Calculated properties

When Cl substituting for Te (2-fold site) in CdHg2Te3 (space group C2) (16.7% Cl) is calculated with PBE, the cell parameter a is 7.849 Å, the unit-cell parameter b is 4.923 Å, the unit-cell parameter c is 10.45 Å, the average of the 2 shortest interatomic distances from the doping site is 2.695 Å and the per-atom volume change ΔV/V_0 is -1.735 %.

We ran PBEsol on the cubic Ag1 Au1 In1 (110) surface (space group F-43m) (11.3 Å thin film) and found that its work function Φ is 4.40 eV.

When the (100) surface of MgIn3 (space group I4/mmm) (6.9 Å film) is calculated with PET-OMat-S (machine-learned potential), the E_surf is 0.41 J/m².

We ran SCAN on trigonal Ge6 Pb1 Si5 (space group P3m1) and found that its electronic density of states near the Fermi level (within about 0.4 eV) is 0.093 states/eV per atom.

We ran r2SCAN on Pd4SnPbGe2 (space group Cc) and found that its electronic density of states near the Fermi level (within about 0.4 eV) is 0.271 states/eV per atom.

We ran PBEsol on a neutral N vacancy defect (next to 1 In and 5 Sc) in monoclinic In1 N6 Sc5 (space group C2/m) (36-atom simulation cell) and found that its average displacement of first-nearest-neighbor atoms away from the defect site is 0.052 Å and its maximum displacement of a host atom from its unrelaxed position is 0.219 Å.

Measurements on bulk O2 Sn1 (rutile, P42/mnm) find a band gap of 3.6 eV (single crystal). When an ultrathin sheet of trigonal O2 Sn1 (space group P-3m1) (2 layers thick) is calculated with LDA, the calculated lowest direct band-gap energy E_dir is 2.466 eV.

We ran r2SCANh on neutral interstitial Se in trigonal Al4 S3 Se1 (space group P3m1) (32-atom simulation cell) and found that its calculated widest gap in the density of states around E_F is 1.925 eV and its calculated energy of the lowest unoccupied state relative to the highest occupied state is 1.925 eV.